First-principles data

* amorphous multicomponent oxide with In, Ga and Zn cations in a mole ratio of 1:2:1, Ga atom (neighbours O at 1.83, 1.90 and 1.93 Å; H at 1.54 Å; nearest metal Zn at 2.82 Å; 1.54 Å from the defect) at an O vacancy holding one H (charge +1; as H on metal; the missing O was bonded to 1 In and 2 Ga; nearest metals Ga at 1.7 Å, In at 2.7 Å, Ga at 2.9 Å, Ga at 3.0 Å and Zn at 3.1 Å): HSE06 on r²SCAN geometries (remark: such values missed their lab check; a learned potential made the glass) ⁷¹Ga quadrupole coupling C_Q (eQV_zz/h) -33.5 MHz, EFG tensor asymmetry 0.59
* amorphous Si3N4 with 4.3 NH2 and 4.3 NH per nm², etch step (*N)3Si(NH2) + HF(g) → (*N)2SiF(NH2) + *NH (HF breaking the Si-N back bond, with a neighbouring group of the surface as the proton's relay), at the Si that starts bonded to N at 1.72, N at 1.75, N at 1.77 and N at 1.77 Å, whose 1.77 Å bond breaks, 1.16 nm² cell: r²SCAN+rVV10 (remark: this method missed its lab check on barriers; a barrierless path may exist; a higher saddle may lie on the way; its edge-sharing tetrahedra may be unusually reactive; one patch of a glass that a learned potential made; one site of one small amorphous model; the saddle covers only a later part of the step; the saddle covers only part of the step; the surface is metastable, as it has a lower form) reverse barrier 2.32 eV
* gallium nitride, manganese–sulfur complex (Mn_{Ga}–S_{N}), minimum-energy configuration at every charge state: r²SCAN (remark: not checked against measurements) trace of the relaxation volume tensor for q = +1, E_F at the VBM 13.6 Å³, ΔV_rel (q = +1, E_F = E_C) 19.3 Å³, biaxial strain coefficient of the formation energy ((001) plane, tensile strain positive) in charge state +1, Fermi energy at the valence-band maximum -287 meV/%, lowest slope of formation energy vs. tensile strain among defect orientations, uniaxial stress along [100], charge +1, Fermi level at the valence band maximum -144 meV/%, max. dE_f/dε over orientations (uniaxial stress ∥ [100], tensile ε > 0, q = +1, E_F = E_VBM) -73 meV/%
* amorphous In-Ga-Zn oxide (In:Ga:Zn = 2:3:1), O atom (bonded to 1 Ga and 3 Zn; 3.75 Å from the defect) at an O vacancy (charge 0; the missing O was bonded to 3 In; nearest metals In at 1.8 Å, In at 2.0 Å, In at 2.5 Å, Zn at 3.4 Å and Ga at 3.5 Å): HSE06 on r²SCAN geometries (remark: such values missed their lab check; a learned potential made the glass) electric quadrupole coupling constant C_Q of the O-17 nucleus -1.89 MHz